Relaxed structures from a DFT study of an As vacancy near the interface of Al2O3 on As-terminated GaAs(001)

They can include metastable forms and reference structures, such as a clean host or a free molecule. Learned potentials proposed many of the starting structures, and made any amorphous part.

A periodic cell (Al56As55Ga48H4O78, net moment 1 μB), relaxed in r2SCAN:
241
Lattice="11.3358 0 0 0 11.3358 0 -0.0883 -0.3394 31.3893" pbc="T T T"
As 9.55 3.456 0.211
As 3.586 3.567 0.308
As 1.113 6.578 0.317
As 0.831 0.427 0.411
As 7.498 7.325 0.359
H 0.037 5.526 0.526
As 10.273 10.051 0.589
As 4.82 10.17 0.757
As 6.524 0.611 0.95
Ga 8.509 5.319 1.496
Ga 11.137 2.527 1.742
Ga 5.339 2.713 1.784
Ga 2.648 5.295 1.76
Ga -0.006 8.091 1.857
Ga 5.854 8.203 1.921
Ga 2.722 11.039 1.912
Ga 8.527 10.961 2.131
As 7.029 3.981 3.071
As 4.199 6.756 3.092
As 9.801 6.7 3.182
As 4.089 1.193 3.307
As 1.251 3.885 3.258
As 1.401 9.512 3.282
As 9.885 1.172 3.376
As 7.101 9.556 3.512
Ga 5.604 5.348 4.548
Ga 2.823 8.089 4.641
Ga 2.689 2.557 4.73
Ga 8.375 2.599 4.671
Ga 11.15 5.3 4.691
Ga 11.306 10.984 4.68
Ga 5.569 11.091 4.711
Ga 8.508 8.044 4.778
As 4.215 3.952 6.041
As 1.355 6.696 6.029
As 4.165 9.6 6.042
As 1.328 1.086 6.116
As 7.001 1.174 6.118
As 6.984 6.677 6.106
As 9.908 9.556 6.093
As 9.659 3.991 6.236
Ga 5.592 8.188 7.423
Ga 8.424 10.986 7.438
Ga 11.234 2.548 7.464
Ga 2.8 5.342 7.455
Ga -0.019 8.119 7.469
Ga 2.775 10.999 7.495
Ga 5.657 2.66 7.602
Ga 8.096 5.284 7.848
As 4.278 6.71 8.85
As 9.904 1.027 8.853
As 4.235 1.086 8.857
As 1.399 3.889 8.868
As 9.863 6.729 8.866
As 1.417 9.502 8.877
As 7.063 9.545 8.866
Ga 6.044 5.197 9.813
Ga -0.019 5.33 10.235
Ga 5.656 10.993 10.237
Ga 2.863 2.499 10.294
Ga 2.863 8.109 10.306
Ga 8.518 8.152 10.309
Ga 0.015 10.92 10.293
Ga 8.692 2.257 10.519
As 4.427 3.993 11.485
As 7.092 6.667 11.627
As 1.428 1.036 11.652
As 9.873 3.974 11.705
As 1.413 6.688 11.685
As 4.26 9.589 11.67
As 9.904 9.558 11.731
As 7.058 1.021 11.754
Ga 11.296 2.43 13
Ga 5.691 2.606 13.045
Ga 2.927 5.293 13.025
Ga 5.716 8.164 13.005
Ga -0.037 8.069 13.093
Ga 2.859 10.995 13.114
Ga 8.436 5.35 13.214
Ga 8.53 10.949 13.216
As 1.442 3.778 14.348
As 4.294 1.192 14.43
As 1.407 9.485 14.436
As 9.976 1.088 14.524
As 4.326 6.794 14.454
As 9.931 6.718 14.633
As 7.053 9.503 14.574
As 7.057 3.881 14.652
Ga 11.286 5.029 15.835
Ga 2.828 2.484 15.937
Ga 2.868 8.169 15.878
Ga 0.137 10.964 15.881
Ga 5.694 11.132 15.855
Ga 5.511 5.298 15.989
Ga 8.557 2.431 16.055
Ga 8.561 8.21 16.098
As 1.956 6.056 16.971
As 9.594 10.139 17.115
As 3.736 10.202 17.113
As 1.881 0.613 17.355
As 10.176 3.59 17.444
As 3.725 4.327 17.399
As 7.062 1.02 17.512
As 7.068 6.672 17.475
H 5.958 2.103 17.672
H 1.451 6.274 18.385
Al 8.731 5.194 18.544
Al 10.049 9.845 19.387
Al 4.261 10.263 19.468
O 9.755 6.104 19.652
Al 6.404 7.386 19.691
O 10.909 8.328 19.928
O 5.082 8.729 19.983
O 5.324 0.291 20.077
O 8.218 4.313 20.106
O 8.424 10.133 20.104
O 2.593 10.304 20.141
O 2.741 1.983 20.244
O 2.254 7.492 20.194
Al 7.277 0.119 20.286
Al 1.5 0.559 20.4
O 5.492 3.255 20.416
O 5.14 6.256 20.438
Al 1.206 9.069 20.357
O 0.083 10.647 20.378
O 8.257 1.596 20.565
Al 4.457 1.798 20.562
O 0.273 1.95 20.611
O 0.37 4.624 20.593
Al 1.565 5.908 20.738
Al 3.956 7.557 20.683
Al 7.26 3.072 20.806
O 2.859 4.677 20.777
O 7.751 7.74 20.762
Al 1.548 3.263 20.913
Al 9.901 4.749 20.891
Al 9.598 7.415 20.873
Al 4.604 4.702 21.131
Al 9.991 1.651 21.283
Al 7.877 9.219 21.851
O 9.705 3.268 22.057
O 9.728 6.053 22.128
O 9.611 8.876 22.123
O 1.08 9.047 22.135
O 7.205 10.902 22.107
O 1.82 0.598 22.261
O 4.42 1.711 22.336
O 3.777 7.718 22.419
Al 10.938 10.09 22.36
O 10.142 0.364 22.464
O 1.355 6.365 22.459
O 7.02 2.942 22.589
O 1.504 3.439 22.859
O 4.842 4.541 22.857
O 4.186 10.241 22.932
Al 3.449 0.387 23.019
Al 2.082 7.909 22.995
O 6.693 8.501 23.16
Al 4.953 8.793 23.261
Al 5.456 2.635 23.442
Al 8.583 3.074 23.418
Al 1.384 1.787 23.524
Al 7.502 0.22 23.739
Al 1.331 5.063 23.654
Al 9.535 5.958 23.849
O 8.646 1.537 24.194
O 11.185 10.276 24.166
O 6.01 0.946 24.357
O 8.519 4.527 24.374
Al 10.045 0.376 24.483
O 2.765 1.137 24.487
O -0.011 1.721 24.522
O 8.758 7.394 24.458
Al 4.606 5.068 24.605
O 11.118 5.424 24.565
O 2.747 5.604 24.59
O 8.642 10.405 24.55
O 2.064 8.475 24.652
Al 6.748 7.661 24.827
O 4.928 8.225 24.933
O 4.975 3.333 24.959
O 6.305 5.93 25.04
Al 9.119 8.89 25.349
Al 0.776 9.501 25.389
Al 3.482 8.995 25.801
Al 7.535 4.902 25.861
O 4.248 10.59 25.935
Al 5.6 0.374 25.992
Al 2.849 0.542 26.179
Al -0.02 1.975 26.279
O 7.578 8.507 26.279
O 10.726 8.756 26.3
Al 10.83 5.091 26.351
Al 2.701 6.025 26.39
O 1.909 10.338 26.377
O 10.308 0.516 26.483
O 4.135 5.047 26.485
O 9.039 5.631 26.649
Al 4.739 3.399 26.742
O 10.618 3.455 26.701
O 4.439 1.517 26.832
O 1.669 1.838 26.828
O 6.973 0.065 26.928
O 6.571 3.854 26.983
O 1.082 5.624 26.974
O 3.141 7.683 26.966
Al 7.717 8.388 28.011
Al 11.109 8.722 28.116
Al 10.298 0.374 28.262
O 3.797 3.171 28.424
Al 8.859 5.62 28.43
O 7.443 6.721 28.528
Al 6.916 0.143 28.646
Al 1.612 2.342 28.571
O 9.405 8.628 28.634
Al 4.415 1.412 28.747
O 1.011 7.629 28.689
O 0.176 10.391 28.668
O 11.111 1.853 28.776
Al 6.804 3.572 28.763
Al 2.935 7.714 28.766
O 8.481 3.992 28.936
O 10.53 5.456 28.884
Al 1.013 5.738 28.911
O 5.11 -0.234 28.997
O 6.22 1.928 28.997
O 8.779 0.04 29.108
O 2.619 0.919 29.087
O 2.881 5.901 29.061
O 1.065 3.894 29.215
O 7.098 9.54 29.227
O 4.826 7.795 29.3
Al 10.525 3.576 29.395
O 5.652 4.867 29.423
O 2.915 9.439 29.386
Al 3.884 4.497 29.642
Al 1.727 10.762 29.586
Al 6.1 6.575 29.764
Al 4.732 9.554 29.751
Al 8.789 9.763 29.959
H 6.842 0.409 30.886

A periodic cell (Al56As55Ga48H4O78, charge +1), relaxed in r2SCAN:
241
Lattice="11.3358 0 0 0 11.3358 0 -0.0883 -0.3394 31.3893" pbc="T T T"
As 9.625 3.449 0.062
As 3.631 3.514 0.29
As 1.132 6.517 0.301
As 7.533 7.283 0.336
As 0.863 0.368 0.394
H 0.07 5.451 0.523
As 10.31 9.989 0.577
As 4.852 10.113 0.756
As 6.565 0.54 0.963
Ga 8.579 5.259 1.41
Ga 11.149 2.474 1.631
Ga 2.699 5.246 1.728
Ga 5.383 2.655 1.758
Ga 0.024 8.035 1.84
Ga 5.886 8.14 1.899
Ga 2.749 10.983 1.892
Ga 8.566 10.874 2.133
As 7.073 3.953 3.015
As 4.241 6.704 3.092
As 1.285 3.825 3.179
As 9.823 6.646 3.158
As 4.126 1.136 3.284
As 9.927 1.124 3.317
As 1.436 9.454 3.267
As 7.14 9.448 3.517
Ga 5.697 5.325 4.53
Ga 8.435 2.586 4.576
Ga 11.241 5.271 4.605
Ga 2.862 8.045 4.631
Ga -0.007 10.93 4.642
Ga 2.689 2.499 4.664
Ga 5.59 10.987 4.651
Ga 8.528 7.925 4.825
As 7.088 1.084 6.003
As 4.19 3.97 5.985
As 1.386 6.664 6.018
As 1.385 1.011 6.073
As 9.821 3.907 6.102
As 4.228 9.518 6.052
As 9.921 9.514 6.071
As 7.07 6.495 6.231
Ga 5.369 2.26 7.176
Ga 11.278 2.441 7.412
Ga 5.692 8.126 7.44
Ga 2.764 5.293 7.489
Ga -0.021 8.079 7.452
Ga 2.788 10.919 7.469
Ga 8.502 10.977 7.455
Ga 8.365 4.936 7.853
As 4.188 6.786 8.843
As 4.193 1.06 8.886
As 9.845 1.125 8.864
As 1.324 3.894 8.863
As 9.852 6.688 8.861
As 1.345 9.54 8.876
As 7.058 9.586 8.857
Ga 8.402 2.87 9.944
Ga 8.508 8.179 10.245
Ga 2.762 2.521 10.263
Ga 11.3 5.371 10.309
Ga 2.796 8.217 10.334
Ga 11.266 11 10.272
Ga 5.717 11.072 10.289
Ga 5.446 5.603 10.505
As 7.15 1.278 11.551
As 1.38 1.058 11.652
As 4.21 3.935 11.688
As 9.81 3.99 11.658
As 1.395 6.757 11.713
As 7.118 6.804 11.739
As 9.859 9.595 11.702
As 4.253 9.669 11.665
Ga 11.222 2.48 12.96
Ga 5.729 2.587 13.061
Ga 11.254 8.133 13.102
Ga 5.674 8.291 13.083
Ga 2.832 11.046 13.123
Ga 8.489 11.102 13.096
Ga 8.46 5.346 13.238
Ga 2.795 5.367 13.168
As 4.269 1.236 14.435
As 1.337 3.804 14.387
As 1.38 9.536 14.436
As 9.943 1.135 14.504
As 4.3 6.859 14.485
As 9.898 6.775 14.644
As 7.058 9.644 14.552
As 7.027 3.929 14.66
Ga 5.663 -0.143 15.875
Ga 2.795 2.537 15.942
Ga 11.224 5.079 15.878
Ga 2.83 8.226 15.901
Ga 0.109 11.018 15.877
Ga 5.494 5.356 16.017
Ga 8.526 2.469 16.055
Ga 8.539 8.293 16.093
As 1.912 6.113 16.972
As 3.713 10.246 17.126
As 9.586 10.195 17.137
As 1.857 0.659 17.355
As 3.686 4.384 17.401
As 7.033 1.077 17.517
As 10.136 3.615 17.463
As 7.065 6.728 17.482
H 5.937 2.167 17.674
H 1.428 6.354 18.384
Al 8.708 5.223 18.574
Al 10.035 9.855 19.41
Al 4.243 10.27 19.487
O 9.744 6.116 19.682
Al 6.394 7.403 19.713
O 10.895 8.34 19.943
O 5.061 8.735 19.998
O 5.32 0.291 20.089
O 8.194 4.335 20.129
O 8.402 10.136 20.11
O 2.233 7.491 20.224
O 2.571 10.316 20.154
Al 7.266 0.124 20.317
O 2.73 1.983 20.262
Al 1.48 0.57 20.426
O 5.479 3.252 20.419
O 5.132 6.26 20.442
Al 1.188 9.075 20.384
O 0.063 10.66 20.407
O 8.254 1.6 20.563
Al 4.447 1.796 20.577
O 0.261 1.963 20.608
O 0.359 4.631 20.614
Al 3.942 7.554 20.698
Al 7.248 3.073 20.808
O 2.848 4.683 20.803
Al 1.552 5.91 20.786
O 7.746 7.746 20.785
Al 1.538 3.267 20.936
Al 9.891 4.759 20.916
Al 9.597 7.424 20.908
Al 4.599 4.703 21.137
Al 9.986 1.66 21.287
Al 7.872 9.226 21.869
O 9.693 3.272 22.063
O 9.609 8.902 22.144
O 7.209 10.912 22.127
O 9.739 6.057 22.164
O 1.068 9.054 22.161
O 1.781 0.612 22.287
O 4.405 1.697 22.347
O 3.767 7.714 22.434
Al 10.937 10.121 22.389
O 10.148 0.402 22.499
O 1.331 6.367 22.505
O 7.012 2.91 22.589
O 1.487 3.438 22.882
O 4.852 4.533 22.855
O 4.157 10.239 22.942
Al 3.415 0.385 23.026
Al 2.075 7.913 23.016
O 6.686 8.512 23.169
Al 4.943 8.8 23.269
Al 5.453 2.607 23.447
Al 8.571 3.061 23.418
Al 1.353 1.795 23.573
Al 1.318 5.054 23.695
Al 7.517 0.22 23.76
Al 9.538 5.934 23.888
O 8.642 1.546 24.234
O 11.213 10.328 24.193
O 6.017 0.934 24.37
O 8.499 4.508 24.372
Al 10.053 0.406 24.538
O 2.749 1.125 24.502
O 8.757 7.386 24.461
O -0.027 1.799 24.613
Al 4.606 5.054 24.593
O 11.104 5.361 24.636
O 2.762 5.599 24.59
O 8.661 10.409 24.567
O 2.065 8.479 24.674
Al 6.743 7.656 24.825
O 4.928 8.226 24.939
O 4.957 3.316 24.952
O 6.291 5.924 25.033
Al 9.119 8.881 25.348
Al 0.784 9.514 25.405
Al 7.508 4.885 25.846
Al 3.491 8.99 25.813
Al 5.617 0.357 26.003
O 4.255 10.585 25.953
Al 2.861 0.536 26.189
O 7.574 8.507 26.273
O 10.733 8.741 26.297
Al -0.01 1.98 26.393
Al 2.73 6.022 26.379
O 1.914 10.339 26.408
O 10.31 0.51 26.508
O 4.147 5.028 26.495
Al 10.826 5.106 26.459
O 9.005 5.612 26.621
Al 4.735 3.377 26.73
O 4.466 1.506 26.847
O 1.714 1.861 26.828
O 6.992 0.045 26.94
O 10.626 3.461 26.969
O 6.562 3.823 26.97
O 1.13 5.607 26.965
O 3.168 7.671 26.974
Al 7.713 8.383 28
Al 11.12 8.671 28.113
Al 10.334 0.308 28.279
O 3.762 3.138 28.438
Al 8.846 5.64 28.401
O 7.43 6.718 28.509
Al 1.732 2.35 28.574
O 9.41 8.589 28.628
Al 6.947 0.125 28.656
O 11.207 1.763 28.739
Al 6.821 3.555 28.742
O 10.554 5.497 28.714
O 1.044 7.607 28.695
O 0.195 10.329 28.674
Al 4.45 1.382 28.755
Al 2.965 7.694 28.77
O 8.493 4.002 28.887
Al 1.048 5.725 28.9
O 5.147 -0.253 29.016
O 6.244 1.914 29.007
O 8.808 0.002 29.123
O 2.664 0.877 29.082
Al 10.55 3.529 29.077
O 2.911 5.885 29.086
O 1.074 3.885 29.156
O 7.111 9.516 29.239
O 4.849 7.771 29.302
O 5.667 4.84 29.411
O 2.951 9.415 29.387
Al 3.906 4.477 29.641
Al 1.755 10.729 29.558
Al 4.768 9.528 29.747
Al 6.111 6.55 29.752
Al 8.806 9.717 29.962
H 6.897 0.334 30.903

A periodic cell (Al56As55Ga48H4O78, charge +2, net moment 1 μB), relaxed in r2SCAN:
241
Lattice="11.3358 0 0 0 11.3358 0 -0.0883 -0.3394 31.3893" pbc="T T T"
As 9.628 3.478 0.058
As 3.615 3.541 0.282
As 1.13 6.559 0.286
As 7.532 7.317 0.325
As 0.867 0.402 0.382
H 0.065 5.499 0.52
As 10.313 10.03 0.565
As 4.848 10.155 0.739
As 6.555 0.591 0.931
Ga 8.584 5.299 1.377
Ga 11.165 2.513 1.61
Ga 5.363 2.68 1.739
Ga 2.703 5.294 1.694
Ga 0.033 8.085 1.818
Ga 5.889 8.187 1.877
Ga 2.75 11.021 1.881
Ga 8.571 10.953 2.081
As 7.069 3.981 2.978
As 9.834 6.689 3.129
As 4.231 6.756 3.064
As 1.313 3.86 3.155
As 4.117 1.172 3.286
As 9.936 1.171 3.303
As 1.436 9.498 3.263
As 7.138 9.547 3.462
Ga 8.398 2.599 4.533
Ga 5.657 5.324 4.456
Ga 11.284 5.321 4.545
Ga 2.864 8.087 4.62
Ga -0.001 10.981 4.632
Ga 2.69 2.537 4.669
Ga 8.557 8.059 4.712
Ga 5.587 11.042 4.652
As 7.086 1.127 6.019
As 9.862 3.903 6.022
As 4.207 3.994 5.986
As 1.396 6.696 6.008
As 6.984 6.698 6.047
As 4.21 9.574 6.046
As 1.365 1.064 6.09
As 9.936 9.559 6.065
Ga 5.409 2.331 7.235
Ga 8.655 5.526 7.296
Ga 0.037 8.155 7.434
Ga 8.48 10.985 7.442
Ga 11.283 2.492 7.465
Ga 2.788 5.333 7.473
Ga 5.636 8.191 7.465
Ga 2.792 10.977 7.473
As 4.215 1.082 8.903
As 9.866 1.082 8.869
As 1.374 3.901 8.867
As 4.223 6.76 8.861
As 9.925 6.783 8.901
As 1.4 9.553 8.894
As 7.064 9.589 8.865
Ga 2.783 2.507 10.303
Ga -0.02 5.317 10.293
Ga 2.81 8.164 10.342
Ga 8.477 8.19 10.296
Ga 5.675 11.013 10.295
Ga 11.293 10.959 10.3
Ga 8.546 2.415 10.416
Ga 5.574 5.443 10.386
As 1.384 1.042 11.669
As 4.232 3.928 11.693
As 9.831 3.99 11.715
As 1.384 6.718 11.715
As 7.107 6.755 11.728
As 4.236 9.622 11.688
As 9.87 9.571 11.734
As 7.058 1.076 11.758
Ga 11.246 2.446 13.013
Ga 5.685 2.583 13.13
Ga 11.26 8.095 13.123
Ga 5.672 8.237 13.087
Ga 2.826 11.017 13.146
Ga 2.803 5.335 13.171
Ga 8.5 10.978 13.23
Ga 8.437 5.348 13.277
As 1.354 3.781 14.415
As 9.948 1.1 14.537
As 4.249 1.2 14.472
As 4.293 6.826 14.494
As 1.379 9.503 14.452
As 7.035 9.55 14.617
As 7.029 3.907 14.688
As 9.902 6.748 14.669
Ga 11.225 5.049 15.898
Ga 2.833 8.199 15.92
Ga 0.11 10.977 15.906
Ga 5.657 11.156 15.899
Ga 2.787 2.502 15.982
Ga 5.486 5.333 16.037
Ga 8.528 2.439 16.079
Ga 8.537 8.237 16.147
As 1.909 6.09 16.984
As 3.71 10.215 17.147
As 9.572 10.166 17.145
As 1.852 0.623 17.377
As 3.682 4.36 17.421
As 7.027 1.054 17.52
As 10.138 3.587 17.479
As 7.054 6.691 17.502
H 5.931 2.146 17.663
H 1.427 6.343 18.393
Al 8.707 5.199 18.585
Al 10.031 9.845 19.423
Al 4.246 10.256 19.51
O 9.745 6.103 19.679
Al 6.393 7.39 19.73
O 10.896 8.328 19.941
O 5.064 8.722 20.009
O 5.323 0.282 20.092
O 8.195 4.321 20.133
O 8.396 10.127 20.113
O 2.233 7.48 20.221
O 2.571 10.305 20.161
Al 7.262 0.111 20.339
O 2.729 1.971 20.256
Al 1.479 0.559 20.431
O 5.479 3.242 20.415
O 5.13 6.248 20.444
Al 1.188 9.063 20.387
O 0.062 10.649 20.407
O 8.25 1.589 20.561
Al 4.445 1.788 20.578
O 0.26 1.952 20.605
O 0.36 4.621 20.609
Al 3.939 7.541 20.703
Al 7.246 3.063 20.811
O 2.848 4.673 20.798
Al 1.551 5.9 20.786
O 7.751 7.734 20.787
Al 1.538 3.257 20.933
Al 9.894 4.748 20.919
Al 9.6 7.413 20.907
Al 4.597 4.691 21.136
Al 9.985 1.651 21.287
Al 7.874 9.214 21.876
O 9.694 3.262 22.062
O 9.612 8.893 22.143
O 7.21 10.901 22.135
O 9.742 6.049 22.161
O 1.067 9.045 22.164
O 1.78 0.603 22.286
O 4.4 1.694 22.346
O 3.765 7.705 22.438
Al 10.938 10.113 22.392
O 10.146 0.394 22.498
O 1.328 6.36 22.502
O 7.011 2.903 22.589
O 1.489 3.431 22.876
O 4.852 4.525 22.852
O 4.163 10.235 22.929
Al 3.415 0.378 23.027
Al 2.073 7.904 23.02
O 6.685 8.502 23.166
Al 4.942 8.794 23.265
Al 5.45 2.604 23.445
Al 8.57 3.055 23.418
Al 1.352 1.789 23.567
Al 1.319 5.045 23.689
Al 7.515 0.215 23.765
Al 9.538 5.93 23.884
O 8.639 1.541 24.235
O 11.214 10.327 24.193
O 6.011 0.932 24.365
O 8.5 4.504 24.368
Al 10.051 0.403 24.532
O 2.745 1.12 24.5
O 8.758 7.382 24.458
O -0.031 1.799 24.603
Al 4.606 5.052 24.587
O 11.104 5.354 24.63
O 2.762 5.599 24.582
O 8.662 10.404 24.566
O 2.066 8.48 24.676
Al 6.742 7.653 24.822
O 4.929 8.226 24.938
O 4.956 3.316 24.95
O 6.289 5.922 25.027
Al 9.12 8.877 25.344
Al 0.785 9.515 25.406
Al 7.507 4.884 25.838
Al 3.494 8.987 25.809
O 4.248 10.584 25.949
Al 5.61 0.356 25.996
Al 2.854 0.535 26.186
O 7.574 8.504 26.269
O 10.732 8.742 26.295
Al -0.012 1.984 26.378
Al 10.826 5.106 26.445
Al 2.73 6.026 26.367
O 1.907 10.342 26.417
O 10.308 0.518 26.507
O 4.144 5.031 26.492
O 9.006 5.611 26.615
Al 4.733 3.38 26.724
O 4.461 1.507 26.84
O 1.707 1.862 26.828
O 6.99 0.046 26.926
O 10.63 3.464 26.971
O 6.561 3.828 26.966
O 1.128 5.611 26.957
O 3.169 7.671 26.972
Al 7.712 8.389 27.994
Al 11.118 8.678 28.107
Al 10.331 0.319 28.275
O 3.77 3.143 28.432
Al 8.847 5.643 28.392
O 7.433 6.723 28.508
Al 6.945 0.135 28.639
Al 1.72 2.352 28.571
O 9.408 8.597 28.627
Al 4.448 1.389 28.739
Al 6.821 3.56 28.734
O 10.553 5.502 28.716
O 1.041 7.613 28.688
O 0.188 10.337 28.677
O 11.201 1.77 28.753
Al 2.959 7.7 28.764
O 8.495 4.004 28.885
Al 1.047 5.731 28.88
O 5.146 -0.245 29
O 6.244 1.92 28.998
O 8.801 0.014 29.119
O 2.664 0.888 29.083
Al 10.549 3.54 29.057
O 2.907 5.892 29.085
O 1.075 3.893 29.153
O 7.107 9.522 29.235
O 4.847 7.779 29.3
O 5.67 4.848 29.413
O 2.948 9.422 29.384
Al 1.755 10.738 29.54
Al 3.906 4.487 29.624
Al 6.109 6.558 29.741
Al 4.769 9.537 29.729
Al 8.803 9.728 29.948
H 6.849 0.42 30.869

A periodic cell (Al56As55Ga48H4O78, charge +3), relaxed in r2SCAN:
241
Lattice="11.3358 0 0 0 11.3358 0 -0.0883 -0.3394 31.3893" pbc="T T T"
As 9.627 3.48 0.047
As 3.61 3.542 0.279
As 1.131 6.566 0.284
As 7.532 7.316 0.319
As 0.867 0.402 0.373
H 0.068 5.504 0.523
As 10.312 10.034 0.559
As 4.846 10.156 0.731
As 6.552 0.592 0.923
Ga 8.588 5.302 1.354
Ga 11.166 2.508 1.586
Ga 5.358 2.677 1.723
Ga 2.707 5.3 1.679
Ga 0.031 8.091 1.808
Ga 5.887 8.187 1.86
Ga 2.748 11.021 1.868
Ga 8.571 10.961 2.065
As 7.068 3.982 2.957
As 1.312 3.861 3.131
As 9.832 6.692 3.118
As 4.229 6.762 3.055
As 4.114 1.172 3.277
As 9.938 1.175 3.292
As 1.435 9.502 3.258
As 7.137 9.55 3.441
Ga 5.657 5.322 4.424
Ga 8.394 2.605 4.501
Ga 11.293 5.325 4.514
Ga 2.675 2.537 4.642
Ga 2.863 8.091 4.606
Ga -0.004 10.985 4.617
Ga 5.585 11.035 4.625
Ga 8.556 8.07 4.688
As 7.091 1.124 5.997
As 9.872 3.9 5.996
As 4.193 4.001 5.961
As 1.395 6.7 5.997
As 6.974 6.702 6.032
As 4.21 9.578 6.037
As 1.362 1.066 6.08
As 9.934 9.563 6.054
Ga 5.328 2.257 7.131
Ga 8.746 5.617 7.188
Ga 0.043 8.165 7.42
Ga 8.47 10.976 7.428
Ga 11.293 2.503 7.453
Ga 2.773 5.326 7.458
Ga 5.645 8.207 7.452
Ga 2.789 10.979 7.461
As 4.19 6.795 8.839
As 4.215 1.086 8.899
As 9.895 1.055 8.85
As 1.372 3.905 8.862
As 9.932 6.795 8.898
As 1.399 9.56 8.883
As 7.063 9.595 8.86
Ga 2.769 2.507 10.291
Ga -0.009 5.324 10.283
Ga 2.786 8.189 10.346
Ga 8.481 8.209 10.285
Ga -0.024 10.943 10.305
Ga 5.67 11.006 10.286
Ga 8.745 2.214 10.608
Ga 5.363 5.664 10.59
As 1.385 1.046 11.671
As 4.213 3.914 11.714
As 9.837 4.013 11.725
As 1.38 6.721 11.721
As 4.23 9.633 11.692
As 9.871 9.569 11.74
As 7.04 1.048 11.792
As 7.121 6.79 11.752
Ga 11.258 2.451 13.032
Ga 11.26 8.097 13.134
Ga 5.667 8.268 13.116
Ga 5.697 2.599 13.162
Ga 2.787 5.343 13.2
Ga 2.822 11.025 13.155
Ga 8.423 5.35 13.312
Ga 8.504 10.956 13.264
As 1.35 3.786 14.433
As 9.952 1.098 14.542
As 4.245 1.207 14.473
As 4.291 6.835 14.501
As 1.38 9.507 14.455
As 7.034 9.552 14.649
As 7.028 3.916 14.712
As 9.901 6.755 14.677
Ga 5.655 -0.164 15.909
Ga 11.22 5.056 15.913
Ga 2.834 8.21 15.931
Ga 0.114 10.977 15.917
Ga 2.787 2.505 15.996
Ga 8.535 2.435 16.09
Ga 5.483 5.349 16.057
Ga 8.54 8.234 16.176
As 1.904 6.104 16.984
As 3.714 10.223 17.153
As 9.572 10.172 17.152
As 1.854 0.626 17.379
As 3.674 4.371 17.426
As 7.022 1.075 17.517
As 10.144 3.584 17.482
As 7.057 6.688 17.512
H 5.934 2.176 17.64
H 1.425 6.367 18.389
Al 8.708 5.192 18.594
Al 10.027 9.846 19.436
Al 4.249 10.254 19.524
O 9.748 6.098 19.679
Al 6.392 7.388 19.742
O 10.893 8.326 19.936
O 5.062 8.717 20.01
O 5.332 0.279 20.096
O 8.198 4.313 20.132
O 8.388 10.124 20.113
O 2.231 7.473 20.219
O 2.569 10.302 20.156
O 2.731 1.963 20.254
Al 7.261 0.104 20.375
Al 1.48 0.555 20.445
O 5.48 3.238 20.413
O 5.13 6.244 20.443
Al 1.186 9.058 20.388
O 0.063 10.647 20.408
O 8.248 1.583 20.563
Al 4.446 1.785 20.583
O 0.261 1.948 20.606
O 0.362 4.616 20.608
Al 3.936 7.535 20.706
Al 7.246 3.058 20.815
O 2.85 4.668 20.797
Al 1.553 5.894 20.794
O 7.754 7.729 20.79
Al 1.54 3.252 20.935
Al 9.897 4.743 20.925
Al 9.603 7.408 20.909
Al 4.598 4.686 21.14
Al 9.987 1.647 21.291
Al 7.875 9.202 21.89
O 9.694 3.258 22.064
O 9.616 8.89 22.141
O 9.744 6.046 22.161
O 1.067 9.04 22.163
O 7.214 10.891 22.151
O 1.784 0.598 22.29
O 4.401 1.691 22.349
O 3.763 7.7 22.439
Al 10.941 10.11 22.399
O 10.146 0.389 22.499
O 1.327 6.356 22.506
O 7.012 2.898 22.59
O 1.493 3.427 22.875
O 4.855 4.521 22.853
O 4.171 10.231 22.913
Al 3.42 0.372 23.031
Al 2.072 7.9 23.024
O 6.684 8.491 23.166
Al 4.942 8.789 23.266
Al 5.451 2.601 23.447
Al 8.571 3.05 23.421
Al 1.356 1.786 23.569
Al 1.321 5.04 23.691
Al 7.517 0.211 23.78
Al 9.538 5.925 23.884
O 8.642 1.537 24.24
O 11.221 10.328 24.196
O 6.01 0.929 24.366
O 8.5 4.501 24.368
Al 10.055 0.4 24.535
O 2.747 1.115 24.502
O 8.758 7.378 24.457
O -0.03 1.801 24.602
Al 4.608 5.05 24.588
O 11.104 5.347 24.628
O 2.764 5.597 24.581
O 8.668 10.398 24.57
O 2.07 8.482 24.678
Al 6.742 7.646 24.823
O 4.93 8.223 24.938
O 4.954 3.312 24.95
O 6.288 5.917 25.029
Al 9.121 8.87 25.347
Al 0.787 9.514 25.411
Al 7.507 4.878 25.836
Al 3.498 8.981 25.811
O 4.245 10.581 25.946
Al 5.607 0.352 25.995
Al 2.853 0.531 26.188
O 7.574 8.498 26.27
O 10.733 8.737 26.295
Al -0.009 1.983 26.375
Al 10.825 5.103 26.44
Al 2.73 6.023 26.365
O 1.904 10.341 26.429
O 10.312 0.517 26.507
O 4.143 5.026 26.495
O 9.007 5.606 26.613
Al 4.732 3.375 26.721
O 4.461 1.503 26.841
O 1.709 1.861 26.827
O 6.99 0.039 26.921
O 10.633 3.462 26.976
O 6.56 3.823 26.965
O 1.127 5.609 26.953
O 3.17 7.666 26.973
Al 7.712 8.384 27.993
Al 11.118 8.674 28.104
Al 10.333 0.32 28.272
O 3.765 3.137 28.433
Al 8.848 5.638 28.389
O 7.435 6.719 28.509
Al 6.946 0.131 28.633
Al 1.727 2.353 28.568
O 9.409 8.593 28.626
Al 4.45 1.384 28.735
Al 6.822 3.555 28.73
O 10.553 5.499 28.716
O 1.041 7.61 28.689
O 0.184 10.332 28.68
O 11.205 1.768 28.757
Al 2.957 7.696 28.763
O 8.495 4 28.883
Al 1.046 5.727 28.869
O 5.148 -0.25 28.997
O 6.244 1.915 28.998
Al 10.553 3.537 29.039
O 8.803 0.016 29.116
O 2.666 0.885 29.084
O 2.905 5.89 29.087
O 1.077 3.892 29.152
O 7.11 9.52 29.235
O 4.847 7.775 29.3
O 5.669 4.842 29.414
O 2.949 9.418 29.383
Al 1.756 10.734 29.524
Al 3.905 4.485 29.615
Al 6.107 6.553 29.733
Al 4.768 9.533 29.72
Al 8.807 9.73 29.937
H 6.841 0.433 30.863
